Calculated properties

Calculations on Y on Ga's site in α-Ga2O3 (R-3c) (neutral, 1e20 defects/cm³, averaged over directions) with HSE06 (partly with r2SCAN force constants) + T-matrix and Boltzmann transport (remark: the same calculation in r2SCAN missed its lab check) yield a lattice thermal conductivity κL at 300 K in the mass-only approximation for defect scattering of 14.6 W/m·K and a lattice thermal conductivity κL at 300 K including only the force-constant perturbation of the defect of 13.4 W/m·K. Calculations on P_O in wurtzite ZnO (#186) (charge -1, no free-carrier scattering, 1e20 defects/cm³, averaged over directions) with PBEsol (partly with r2SCAN force constants) + T-matrix and Boltzmann transport (remark: the same calculation in r2SCAN missed its lab check on dopants that give free carriers; the change in the bonds probably reaches beyond the atoms calculated) yield a lattice thermal conductivity κL at 300 K in the mass-only approximation for defect scattering of 45.9 W/m·K. Calculations on Cl_P in zinc-blende GaP (#216) (charge +2, no free-carrier scattering) with r2SCAN + T-matrix and Boltzmann transport (remark: this method missed its lab check on dopants that give free carriers; the defect's scattering is probably a little low) yield a lattice contribution to the thermal conductivity at 300 K with 1 × 10¹⁷ defects per cm³ of 103 W/m·K, a lattice thermal conductivity at 300 K for a defect concentration of 1 × 10¹⁸ cm⁻³ of 96.9 W/m·K, a lattice heat conductivity for 1 × 10¹⁹ defects per cubic centimeter at 300 K of 71.6 W/m·K, a κL at 300 K with 1 × 10²⁰ defects/cm³ of 36.6 W/m·K and a lattice thermal conductivity κL (300 K, 1e21 defects/cm³) of 15.8 W/m·K. Calculations on Ge_B in c-BAs (charge +1, no free-carrier scattering) with r2SCAN + T-matrix and Boltzmann transport (remark: this method missed its lab check on dopants that give free carriers) yield a lattice contribution to the thermal conductivity at 300 K with 1 × 10¹⁷ defects per cm³ of 1430 W/m·K, a lattice thermal conductivity at 300 K for a defect concentration of 1 × 10¹⁸ cm⁻³ of 1240 W/m·K, a lattice heat conductivity for 1 × 10¹⁹ defects per cubic centimeter at 300 K of 640 W/m·K, a κL at 300 K with 1 × 10²⁰ defects/cm³ of 194 W/m·K and a lattice thermal conductivity κL (300 K, 1e21 defects/cm³) of 65.7 W/m·K. Calculations on Zn_i in 4H-SiC (4H polytype, charge +2, no free-carrier scattering, averaged over directions) with HSE06 (partly with r2SCAN force constants) + T-matrix and Boltzmann transport (remark: the same calculation in r2SCAN missed its lab check on dopants that give free carriers; the defect's scattering is probably a little low) yield a lattice contribution to the thermal conductivity at 300 K with 1 × 10¹⁷ defects per cm³ of 468 W/m·K, a lattice thermal conductivity at 300 K for a defect concentration of 1 × 10¹⁸ cm⁻³ of 446 W/m·K, a lattice heat conductivity for 1 × 10¹⁹ defects per cubic centimeter at 300 K of 346 W/m·K and a κL at 300 K with 1 × 10²⁰ defects/cm³ of 181 W/m·K. Calculations on Br_Ge in diamond-cubic Ge (charge +1, no free-carrier scattering, 1e20 defects/cm³) with HSE06 (partly with r2SCAN force constants) + T-matrix and Boltzmann transport (remark: the same calculation in r2SCAN missed its lab check on dopants that give free carriers; rough, as its electronic state depends on the k-points; rough, as an atom is too loosely held to be harmonic) yield a lattice thermal conductivity κL at 300 K in the mass-only approximation for defect scattering of 66.2 W/m·K and a lattice thermal conductivity κL at 300 K including only the force-constant perturbation of the defect of 31.1 W/m·K. Calculations on O_P in zinc-blende BP (#216) (charge +1, no free-carrier scattering) with HSE06 (partly with r2SCAN force constants) + T-matrix and Boltzmann transport (remark: the same calculation in r2SCAN missed its lab check on dopants that give free carriers) yield a lattice contribution to the thermal conductivity at 300 K with 1 × 10¹⁷ defects per cm³ of 534 W/m·K, a lattice thermal conductivity at 300 K for a defect concentration of 1 × 10¹⁸ cm⁻³ of 523 W/m·K, a lattice heat conductivity for 1 × 10¹⁹ defects per cubic centimeter at 300 K of 443 W/m·K, a κL at 300 K with 1 × 10²⁰ defects/cm³ of 228 W/m·K and a lattice thermal conductivity κL (300 K, 1e21 defects/cm³) of 78.5 W/m·K. Calculations on Pt on Zn's site in ZnInGaO4 (R3m) (ordered model, charge +2, 2 unpaired electrons, no free-carrier scattering, 1e20 defects/cm³, averaged over directions) with r2SCAN + T-matrix and Boltzmann transport (remark: this method missed its lab check on dopants that give free carriers; leaves out scattering by the defect's spin or reorientation; the real, disordered material conducts heat much less well) yield a lattice thermal conductivity κL at 300 K in the mass-only approximation for defect scattering of 18.9 W/m·K. Calculations on Mo_C in C (#227) (neutral, 2 unpaired electrons, 1e20 defects/cm³) with PBEsol (partly with r2SCAN force constants) + T-matrix and Boltzmann transport (remark: the same calculation in r2SCAN missed its lab check; leaves out scattering by the defect's spin or reorientation; from a small supercell, whose images affect the defect strongly) yield a lattice thermal conductivity κL at 300 K in the mass-only approximation for defect scattering of 556 W/m·K and a lattice thermal conductivity κL at 300 K including only the force-constant perturbation of the defect of 668 W/m·K. Calculations on Mn_Si in zinc-blende GeSi (#216) (ordered model, neutral, 3 unpaired electrons, 1e20 defects/cm³) with r2SCAN + T-matrix and Boltzmann transport (remark: this method missed its lab check; leaves out scattering by the defect's spin or reorientation; rough, as its electronic state depends on the k-points; the real, disordered material conducts heat much less well; sensitive to a small gap between the defect's levels) yield a κph at 300 K for a 20 nm phonon-boundary scattering length of 6.81 W/m·K, a κph at 300 K for a 100 nm phonon-boundary scattering length of 12.1 W/m·K and a κph at 300 K for a 1000 nm phonon-boundary scattering length of 17.9 W/m·K. Calculations on Sn on B's site in BN (F-43m) (charge +1, no free-carrier scattering, 1e20 defects/cm³) with HSE06 (partly with r2SCAN force constants) + T-matrix and Boltzmann transport (remark: the same calculation in r2SCAN missed its lab check on dopants that give free carriers; from a small supercell, whose images affect the defect strongly) yield a lattice thermal conductivity κL at 300 K in the mass-only approximation for defect scattering of 347 W/m·K. Calculations on La on Mg's site in MgO (Fm-3m) (charge +1, no free-carrier scattering, 1e20 defects/cm³) with r2SCAN + T-matrix and Boltzmann transport (remark: this method missed its lab check on dopants that give free carriers; the defect's scattering is probably a little low) yield a lattice thermal conductivity κL at 300 K including only the force-constant perturbation of the defect of 37.6 W/m·K. Calculations on interstitial N in zinc-blende GaAs (F-43m) (charge -1, no free-carrier scattering, 1e20 defects/cm³) with HSE06 (partly with r2SCAN force constants) + T-matrix and Boltzmann transport (remark: the same calculation in r2SCAN missed its lab check on dopants that give free carriers; the defect's scattering is probably a little low; from a small supercell, whose images affect the defect strongly; rough, as an atom is too loosely held to be harmonic) yield a κL (300 K, massless defect, IFC perturbation only) of 20.7 W/m·K. With r2SCAN + T-matrix and Boltzmann transport, we obtain for interstitial Mn in wurtzite AlN (P63mc) (charge +1, no free-carrier scattering, 1e20 defects/cm³, averaged over directions) (remark: this method missed its lab check on dopants that give free carriers; the defect's scattering is probably a little low) a κph at 300 K for a 20 nm phonon-boundary scattering length of 29.1 W/m·K, a κph at 300 K for a 100 nm phonon-boundary scattering length of 63.3 W/m·K and a κph at 300 K for a 1000 nm phonon-boundary scattering length of 115 W/m·K. Calculations on Nb_Si in diamond cubic Si (#227) (charge +1, Nb relaxed off the site, no free-carrier scattering) with PBEsol (partly with r2SCAN force constants) + T-matrix and Boltzmann transport (remark: the same calculation in r2SCAN missed its lab check on dopants that give free carriers; rough, as it's largely extrapolated to long waves; from a small supercell, whose images affect the defect strongly) yield a lattice thermal conductivity κL (300 K, 1e21 defects/cm³) of 20.1 W/m·K. With PBEsol (partly with r2SCAN force constants) + T-matrix and Boltzmann transport, we obtain for V on Al's site in alpha-Al2O3 (R-3c) (charge -1, 3 unpaired electrons, no free-carrier scattering, 1e20 defects/cm³, averaged over directions) (remark: the same calculation in r2SCAN missed its lab check on dopants that give free carriers; leaves out scattering by the defect's spin or reorientation) a lattice thermal conductivity κL at 300 K in the mass-only approximation for defect scattering of 34.4 W/m·K. Calculations on Zn_i in zinc-blende AlAs (#216) (charge +2, no free-carrier scattering, 1e20 defects/cm³) with PBEsol (partly with r2SCAN force constants) + T-matrix and Boltzmann transport (remark: the same calculation in r2SCAN missed its lab check on dopants that give free carriers; the defect's scattering is probably a little low) yield a κL (300 K, massless defect, IFC perturbation only) of 44.0 W/m·K. With r2SCAN + T-matrix and Boltzmann transport, we obtain for Ta_Ga in wurtzite GaN (charge +2, no free-carrier scattering, 1e20 defects/cm³, averaged over directions) (remark: this method missed its lab check on dopants that give free carriers; the defect's scattering is probably a little low) a κph at 300 K for a 20 nm phonon-boundary scattering length of 15.8 W/m·K, a κph at 300 K for a 100 nm phonon-boundary scattering length of 32.7 W/m·K and a κph at 300 K for a 1000 nm phonon-boundary scattering length of 57.2 W/m·K. With r2SCAN + T-matrix and Boltzmann transport, we obtain for Te_As in zinc-blende InAs (#216) (charge +1, no free-carrier scattering, 1e20 defects/cm³) (remark: this method missed its lab check on dopants that give free carriers; the defect's scattering is probably a little low; the host's gap nearly or wholly closes in this functional) a lattice thermal conductivity κL at 300 K including only the force-constant perturbation of the defect of 19.5 W/m·K.